First-principles data

Crystal; Space group; Theory; Electron-phonon resistivity at 300 K [μΩ cm]
MgPt₅P; P4/mmm; r2SCAN; 14.8
MoGe; P2₁3; PBEsol; 73.3
Lu₃Si₃B₂H; P6̄2m; r2SCAN; 36.5
Ta₂Se; P4/nmm; PBEsol; 93.0